Simulation summary

the unimolecular decomposition of PO(OH)(g) to P(OH)(g) and O(g) was studied in r2SCAN-D4//ωB97X-D3(BJ) (remark: not checked against measurements), where its bond cleavage energy at 0 K equals 6.97 eV. Within r2SCAN-D4//ωB97X-D3(BJ), the removal of CO from gaseous Ru(CO)$_4$(PH$_3$) to leave Ru(CO)$_3$(PH$_3$) (remark: not checked against measurements) is found to have a bond cleavage energy at 0 K of 1.54 eV. Within B2GP-PLYP-D3(BJ)//ωB97X-D3(BJ), the gas-phase dissociation Nb(NtBu)Cl3 → Nb(NtBu)Cl2 + Cl (remark: not checked against measurements) is found to have a bond cleavage energy at 0 K of 4.70 eV. the splitting of a free WBr3 molecule into neutral WBr2 and Br fragments was studied in PBE0-D3(BJ)//ωB97X-D3(BJ) (remark: not checked against measurements), where its bond cleavage energy at 0 K equals 3.81 eV. the gas-phase dissociation OsMe2 → OsMe + CH3 was studied in ωB97M-V//ωB97X-D3(BJ) (remark: not checked against measurements), where its bond cleavage energy at 0 K equals 2.69 eV. the gas-phase dissociation InH3(NHMe2) → InH3 + HNMe2 was studied in PBE0-D3(BJ)//ωB97X-D3(BJ) (remark: not checked against measurements), where its bond cleavage energy at 0 K equals 0.88 eV. the gas-phase dissociation ZrCl2(NMe2)2 → ZrCl(NMe2)2 + Cl was studied in B2GP-PLYP-D3(BJ)//ωB97X-D3(BJ) (remark: not checked against measurements), where its bond cleavage energy at 0 K equals 5.28 eV. Within PBE0-D3(BJ)//ωB97X-D3(BJ), the removal of CHF$_2$ from gaseous CHF$_2$CF$_2$CH$_2$F to leave CH$_2$FCF$_2$ (parent molecule: 1,1,2,2,3-pentafluoropropane) (remark: not checked against measurements) is found to have a bond cleavage energy at 0 K of 3.70 eV.